{"compound": "PtGe2", "space_group": "Pnnm", "system": "(110) surface, 16.9 Å film", "method": "BEEF-vdW", "calculated bandgap [eV]": 0.00, "experiment": "bulk PtGe2 (Pnnm): band gap 0 eV (metallic, no gap)"}
{"compound": "Mg4Zn4SeTe7", "space_group": "Pmm2", "method": "hybrid DFT (HSE06)", "calculated bandgap [eV]": 2.22}
{"compound": "barium scandium oxide (Ba2ScO4)", "space_group": "I4/mmm", "system": "(001) facet, 6.6 Å film", "method": "OFR2", "calculated bandgap [eV]": 0.00}
{"compound": "Sr5Sb4O15", "space_group": "P-3m1", "method": "DFT (LDA)", "calculated bandgap [eV]": 0.00}
{"compound": "Ir3Co", "space_group": "R-3m", "system": "(11-20) surface, 6.7 Å film", "method": "PBEsol+SOC", "calculated bandgap [eV]": 0.00}
{"compound": "vanadium hafnium tantalum carbide (VHfTaC3)", "space_group": "I4mm", "system": "(100) facet, 4.7 Å film", "method": "DFT (PBEsol)", "calculated bandgap [eV]": 0.00}
{"compound": "CdInSbS", "space_group": "R3m", "system": "(11-20) surface, 4.4 Å film", "method": "TM", "calculated bandgap [eV]": 2.03}
{"compound": "ordered Sn0.5Ge0.5As2Te4", "space_group": "C2/m", "method": "BEEF-vdW", "calculated bandgap [eV]": 0.31}
{"compound": "zirconium tantalum molybdenum carbide (Zr2TaMoC4)", "space_group": "R3m", "system": "(11-20) facet, 6.4 Å film", "method": "DFT (PBEsol)", "calculated bandgap [eV]": 0.00}
{"compound": "lutetium silver telluride (LuAgTe2)", "space_group": "P-421m", "system": "(001) facet, 9.2 Å film", "method": "hybrid DFT (HSE06)", "calculated bandgap [eV]": 2.52}
{"compound": "CoSeBr", "space_group": "Pmmn", "system": "2D slab, 1 layer", "method": "DFT (LDA)", "calculated bandgap [eV]": 0.00}
{"compound": "UGeTe", "space_group": "I4/mmm", "method": "hybrid DFT (HSE06)", "calculated bandgap [eV]": 0.00}
{"compound": "ordered Zn0.5Cd0.5SnAs1.5Sb0.5", "space_group": "P1", "method": "DFT (r2SCAN)", "remark": "doubtful: the gap is so narrow that the bands may be crossed or inverted", "calculated bandgap [eV]": 0.02}
{"compound": "Pb3Se2Br2", "space_group": "P-1", "method": "DD-RSH-CAM", "calculated bandgap [eV]": 1.85, "experiment": "Pb3Se2Br2 (cubic): band gap 1.48 eV"}
{"compound": "Nb-W-Mo compound NbW3Mo8", "space_group": "Cmmm", "system": "(010) facet, 4.7 Å film", "method": "hybrid DFT (HSE06)", "calculated bandgap [eV]": 0.00}
{"compound": "calcium indium fluoride (CaInF6)", "space_group": "Fm-3m", "system": "(001) facet, 17.2 Å film", "method": "WC", "calculated bandgap [eV]": 0.00}